{"formula": "amorphous SiO2 with 4.1 OH/nm²", "case": "reaction C11H19O2* + H2O → Hthd + OH* at a full inhibitor layer of 2,2,6,6-tetramethyl-3,5-heptanedione (enol) (bound by Hthd + OH* → C11H19O2* + H2O; 1.4 per nm²), 1.45 nm² cell, gas at 10 Pa", "xc": "transition-state theory on r²SCAN+rVV10", "remark": "this method missed its lab check on layers' densities and losses; one patch of a glass that a learned potential made; the reference surface relaxed to a lower form; the slab has a lower form", "lg(k_des/s⁻¹) for gaseous product desorption, T = 250 °C": 12.5, "log10 of the reaction probability at 250 °C": -11.3}
{"formula": "H-terminated Ge(100)-(2×1), one H per surface dimer atom", "case": "reaction Ge-H* + SiMe3(NMe2) → Ge-SiMe3* + HNMe2 (SiMe3(NMe2) = (dimethylamino)trimethylsilane), 1.28 nm² cell, gas at 10 Pa", "xc": "transition-state theory on ωB97M-V//r²SCAN+rVV10", "remark": "not checked against measurements", "lg(k_des/s⁻¹) for gaseous product desorption, T = 250 °C": 13.0}
{"formula": "amorphous Si3N4 with 4.3 NH2 and 4.3 NH per nm², carrying the product of Ru(chd)(CO)3 → Ru(chd)(CO)2* + CO", "case": "reaction Ru(chd)(CO)2* + H2 → Ru(chd)(CO)2(H2) (which leaves the surface), 1.16 nm² cell, gas at 10 Pa", "xc": "transition-state theory on r²SCAN+rVV10", "remark": "not checked against measurements; its edge-sharing tetrahedra may be unusually reactive; one patch of a glass that a learned potential made; the slab has a lower form", "lg(k_des/s⁻¹) for gaseous product desorption, T = 250 °C": 12.4, "log10 of the reaction probability at 250 °C": -7.9}
{"formula": "bare W(110)", "case": "reaction C2H3O2* + NH3 → AcOH + NH2* at a full inhibitor layer of acetic acid (bound by AcOH → C2H3O2* + ½ H2; 7.4 per nm²), 1.48 nm² cell, gas at 10 Pa", "xc": "transition-state theory on r²SCAN+rVV10", "remark": "this method missed its lab check on layers' densities and losses", "lg(k_des/s⁻¹) for gaseous product desorption, T = 250 °C": 11.5, "log10 of the reaction probability at 250 °C": -17.6}
{"formula": "hydroxylated monoclinic ZrO2(-111) with 4.5 bridging OH nm⁻²", "case": "reaction C2H5O* → C2H4 + O* + H* at a full inhibitor layer of ethanol (bound by EtOH + OH* → C2H5O* + H2O; 4.5 per nm²), 1.33 nm² cell", "xc": "transition-state theory on r²SCAN+rVV10", "remark": "this method missed its lab check on layers' densities and losses", "lg(k_des/s⁻¹) for gaseous product desorption, T = 250 °C": 12.9}
{"formula": "amorphous TiO2 with 4.1 OH/nm²", "case": "reaction O-H* + HfCl4 → O-HfCl3* + HCl at a full inhibitor layer of acetylacetone (enol) (bound by Hacac + OH* → C5H7O2* + H2O; 2.0 per nm²), less one molecule per cell,, 1.46 nm² cell, gas at 10 Pa", "xc": "transition-state theory on r²SCAN+rVV10", "remark": "not checked against measurements; one patch of a glass that a learned potential made; with estimated vibrations", "lg(k_des/s⁻¹) for gaseous product desorption, T = 250 °C": 11.8, "log10 of the reaction probability at 250 °C": 0.0}
{"formula": "Si0.5Ge0.5(100)-2×1 surface with one hydrogen atom bonded to each end of every dimer", "case": "reaction Ge-H* + SiH4 → Ge-SiH3* + H2, 1.22 nm² cell, gas at 10 Pa", "xc": "transition-state theory on rev-vdW-DF2//r²SCAN+rVV10", "remark": "not checked against measurements; one random arrangement of the alloy", "lg(k_des/s⁻¹) for gaseous product desorption, T = 250 °C": 12.6}
{"formula": "a-WO3 surface (4.1 OH nm⁻²) representing the native oxide of tungsten", "case": "reaction O-H* + RuCp2 → O-Ru(C5H5)* + CpH (RuCp2 = bis(cyclopentadienyl)ruthenium), 1.46 nm² cell, gas at 10 Pa", "xc": "transition-state theory on HSE06-D3(BJ)//r²SCAN+rVV10", "remark": "not checked against measurements; one patch of a glass that a learned potential made; other bonds change too; with estimated vibrations", "lg(k_des/s⁻¹) for gaseous product desorption, T = 250 °C": 12.5}
{"formula": "Cl-covered m-HfO2(-111) (terminal: 2.3 nm⁻², bridging: 6.9 nm⁻²)", "case": "reaction Cl* + SiMe3(NMe2) → NMe2* + SiMe3Cl (SiMe3(NMe2) = (dimethylamino)trimethylsilane), 1.31 nm² cell, gas at 10 Pa", "xc": "transition-state theory on optB88-vdW//r²SCAN+rVV10", "remark": "not checked against measurements; includes the strain of a crowded layer", "lg(k_des/s⁻¹) for gaseous product desorption, T = 250 °C": 11.9}
{"formula": "H-terminated Si(110) (one H per top-layer Si atom)", "case": "reaction Si-H* + SiH4 → Si-SiH3* + H2, 1.25 nm² cell, gas at 10 Pa", "xc": "transition-state theory on ωB97M-V//r²SCAN+rVV10", "remark": "not checked against measurements", "lg(k_des/s⁻¹) for gaseous product desorption, T = 250 °C": 11.7}
{"formula": "amorphous Si2N2O slab bearing NH2 (1.7 nm⁻²), OH (3.4 nm⁻²) and NH (3.4 nm⁻²)", "case": "reaction N-H* + Ge2H6 → N-GeH3* + GeH4, 1.18 nm² cell, gas at 10 Pa", "xc": "transition-state theory on optB88-vdW//r²SCAN+rVV10", "remark": "not checked against measurements; its edge-sharing tetrahedra may be unusually reactive; one patch of a glass that a learned potential made; the slab has a lower form; with estimated vibrations", "lg(k_des/s⁻¹) for gaseous product desorption, T = 250 °C": 12.5}
{"formula": "Co (0001), bare", "case": "reaction [C6H5N]H* + Hf(NMe2)4 → [C6H5N]Hf(NMe2)3* + HNMe2 (Hf(NMe2)4 = tetrakis(dimethylamido)hafnium) at a full inhibitor layer of aniline (bound by aniline → C6H6N* + ½ H2; 2.0 per nm²), less one molecule per cell,, 1.47 nm² cell, gas at 10 Pa", "xc": "transition-state theory on r²SCAN+rVV10", "remark": "not checked against measurements; with estimated vibrations", "lg(k_des/s⁻¹) for gaseous product desorption, T = 250 °C": 12.2, "log10 of the reaction probability at 250 °C": -2.4}
{"formula": "amorphous Al2O3 with 7.2 OH per nm²", "case": "reaction O-H* + PH3 → O-PH2* + H2, 1.11 nm² cell, gas at 10 Pa", "xc": "transition-state theory on ωB97M-V//r²SCAN+rVV10", "remark": "not checked against measurements; one patch of a glass that a learned potential made; other bonds change too; the slab has a lower form", "lg(k_des/s⁻¹) for gaseous product desorption, T = 250 °C": 12.7}